Computed values

compound; space group; case; method; remark; result
Si-I; -; boron substitutional adjacent to copper at an interstitial site, charge 0, atom: Cu with 1 B at 2.10 Å and 9 Si at 2.47 to 2.90 Å, part of the defect; r2SCAN ΔSCF; "such values missed their lab check, which had only other elements; one k-point can split like atoms by about 0.3 eV"; "Cu 2p core-level binding energy shift relative to interstitial Cu in charge state +1 -0.34 eV; initial-state contribution to the Cu 2p core-level shift relative to interstitial Cu in charge state +1 -0.23 eV; core-hole screening contribution to the Cu 2p binding-energy shift with respect to the copper interstitial with charge +1 -0.11 eV"
Cu2O; Pn-3m; vacancy of O next to a vacancy of O, charge 0, atom: Cu with 1 O at 1.96 Å and 3 Cu at 2.45 to 2.46 Å, 1.5 Å from the defect; r2SCAN ΔSCF; such values missed their lab check, which had only other elements; "Cu 2p core-level binding energy shift from the defect-free crystal -0.08 eV; initial-state Cu 2p binding-energy shift with respect to the pristine crystal -0.11 eV; final-state contribution to the Cu 2p core-level shift relative to the perfect crystal 0.03 eV"